With hybrid DFT (HSE06), we obtain for interstitial O in K2UO4 [I4/mmm] (remark: further charges may be stable) a (0/-2) CTL above the VBM of 3.22 eV and a (0/-2) CTL below the CBM of 0.70 eV.

With r2SCAN+rVV10 with HSE06 band edges, we obtain for fluorine at the selenium position in MgHgSe2 [P3m1] (site 1b at 1/3 2/3 0.11) (remark: further charges may be stable) a (+1/-1) CTL above the VBM of 1.05 eV and a (+1/-1) CTL below the CBM of 0.10 eV.

With hybrid DFT (HSE06), we obtain for an oxygen vacancy in Ba2Y(CO3)2F3 [Pbcn] (site 8d at 0.2 0.12 0.86) (remark: further charges may be stable) a (+2/+1) CTL above the VBM of 2.56 eV, a (+2/+1) CTL below the CBM of 4.81 eV, a (+1/0) CTL above the VBM of 2.99 eV, a (+1/0) CTL below the CBM of 4.38 eV, a (0/-1) CTL above the VBM of 6.44 eV and a (0/-1) CTL below the CBM of 0.92 eV.

Calculations on a tin vacancy in La3CuSnSe7 [P6_3] with r2SCAN+rVV10 with HSE06 band edges (remark: further charges may be stable) yield a (0/-2) CTL above the VBM of 1.10 eV, a (0/-2) CTL below the CBM of 1.08 eV, a (-2/-4) CTL above the VBM of 1.33 eV and a (-2/-4) CTL below the CBM of 0.85 eV.

With r2SCAN with HSE06 band edges, we obtain for La on Ba's site in Ba3Bi2(PO4)4 [C2/c] (site 4e at 0 0.05 0.25) a (+1/0) CTL above the VBM of 3.88 eV and a (+1/0) CTL below the CBM of 1.65 eV.

With DD-RSH-CAM, we obtain for carbon at the oxygen position in Li2Pt(IO3)6 [P3] (site 3d at 0.53 0.39 0.32) a (+2/0) CTL above the VBM of 2.45 eV, a (+2/0) CTL below the CBM of 2.46 eV, a (0/-1) CTL above the VBM of 3.66 eV, a (0/-1) CTL below the CBM of 1.24 eV, a (-1/-2) CTL above the VBM of 3.98 eV and a (-1/-2) CTL below the CBM of 0.93 eV.

Calculations on O on Bi's site in SrCa2BiN [P4/mmm] with r2SCAN+rVV10 with HSE06 band edges yield a (+1/0) CTL above the VBM of 0.33 eV and a (+1/0) CTL below the CBM of 0.50 eV.

With PBE0, we obtain for fluorine at the oxygen position neighboring zirconium at the silicon position in alpha-quartz silicon dioxide [P3_221] a (+1/-1) CTL above the VBM of 5.65 eV.

Calculations on fluorine at the oxygen position in Sr2CaMoO6 [P2_1/c] (site 4e at 0.36 0.23 0.05) with r2SCAN with HSE06 band edges (remark: further charges may be stable) yield a (+1/0) CTL above the VBM of 3.04 eV and a (+1/0) CTL below the CBM of 0.74 eV.

With hybrid DFT (HSE06), we obtain for Sb vacancy in InAlSb2 [P-4m2] (remark: further charges may be stable) a (+1/0) CTL above the VBM of 0.79 eV, a (+1/0) CTL below the CBM of 0.46 eV, a (0/-1) CTL above the VBM of 0.80 eV, a (0/-1) CTL below the CBM of 0.46 eV, a (-1/-3) CTL above the VBM of 1.23 eV and a (-1/-3) CTL below the CBM of 0.03 eV.

Calculations on interstitial hydrogen in MgZnSe2 [I-42d] with r2SCAN+rVV10 with HSE06 band edges yield a (+1/-1) CTL above the VBM of 1.74 eV and a (+1/-1) CTL below the CBM of 1.32 eV.

With DD-RSH-CAM, we obtain for a sulfur-on-selenium antisite defect in Ba4SeS3 [Cmmm] a (+2/0) CTL above the VBM of 0.41 eV and a (+2/0) CTL below the CBM of 3.30 eV.

Calculations on interstitial O in AlTaO4 [Pbcn] with hybrid DFT (HSE06) yield a (+2/+1) CTL above the VBM of 0.82 eV, a (+2/+1) CTL below the CBM of 4.14 eV, a (+1/0) CTL above the VBM of 1.06 eV, a (+1/0) CTL below the CBM of 3.90 eV, a (0/-2) CTL above the VBM of 3.22 eV and a (0/-2) CTL below the CBM of 1.74 eV.

Calculations on vanadium at the magnesium position in B1 magnesium sulphide with hybrid DFT (HSE06) yield a (+1/0) CTL above the VBM of 1.26 eV and a (+1/0) CTL below the CBM of 2.54 eV.

With DFT (r2SCAN), we obtain for chlorine at the oxygen position neighboring zirconium at the aluminum position in alpha-aluminium oxide [R-3c] a (+2/+1) CTL above the VBM of 4.73 eV and a (+1/0) CTL above the VBM of 5.84 eV.

Calculations on holmium at the lithium position in pentalithium aluminate [Pbca] (site 8c at 0.17 0.62 0.61) with hybrid DFT (HSE06) (remark: further charges may be stable; 4f levels left out) yield a (+2/+1) CTL above the VBM of 5.05 eV, a (+2/+1) CTL below the CBM of 1.58 eV, a (+1/0) CTL above the VBM of 5.64 eV and a (+1/0) CTL below the CBM of 0.99 eV.